Computed values

Compound	Space group	Theory	Formation enthalpy [eV per atom]
GaPtTm	No. 189	DFT (PBE)	-1.10
RbLaTe4	P4/nbm	r2SCAN+rVV10	-1.20